{"compound": "tetragonal CrZnAl₂", "space_group": "#123", "method": "r2SCAN meta-GGA", "density of states at the Fermi level [per eV per atom]": 0.33}